In the lab, MgSe (zinc blende, F-43m) shows a band gap of 4.05 eV (300 K). When MgSe in P63/mmc is calculated with HSE06 hybrid DFT, the theoretical lowest direct bandgap is 2.92 eV.
We ran r²SCAN+U on Fe12(BO3)(CO3)11 in P1 and found that its largest site-resolved magnetic moment is 3.96 μB, its magnetisation μ0M is 0.02 T and its energy change from FM to the most stable non-FM ordering is -14 meV per magnetic atom.
When rhombohedral GaFeO3 in R-3 is calculated with r²SCAN+U+rVV10, the V/N is 10 Å3/atom.
When a trigonal CsRb2KTe2O6(01-12) slab in P-3 (against: Si) is calculated with band alignment (HSE06, as a correction to r²SCAN+rVV10), the HSE06 conduction band offset at the most stable surface relative to Si is 4.28 eV, the VBO relative to Si (HSE06, lowest-energy facet, positive for a VBM below that of Si) is -0.56 eV and the min(CBO, VBO) vs. Si (HSE06) is -0.56 eV.
When a cubic TcAcGe3(1 1 0) slab in Pm-3n is calculated with r2SCAN meta-GGA, the specific surface energy is 1.1 J/m².
We ran r²SCAN+rVV10 on a hexagonal SnNaN(10-12) slab in P6_3mc (remark: may be polar) and found that its specific surface energy is 1.1 J/m².
When monoclinic PdFe8Ba7As16O44 in Pm is calculated with r²SCAN+U, the bulk modulus B is 64 GPa.
We ran r2SCAN meta-GGA on rhombohedral Cu15O8 in R-3m and found that its shear modulus μ is 7 GPa and its elastic modulus is 19 GPa.
We ran r2SCAN meta-GGA on rhombohedral Ni3FeSi4 in R3 and found that its magnetization M is 0.0 μB per atom.
We ran r2SCAN meta-GGA on an orthorhombic ZnZrSi(1 0 1) slab in Pnma and found that its specific surface energy is 1.6 J/m².
When an orthorhombic Sn2K6SiS9(0 0 1) slab in Pnma is calculated with r2SCAN meta-GGA, the specific surface energy is 0.2 J/m².
We ran r²SCAN, Reuss's bound at 300 K on CaMg15O16 in Cmmm and found that its r2SCAN-calculated K_Reuss at 300 K is 152.3 GPa.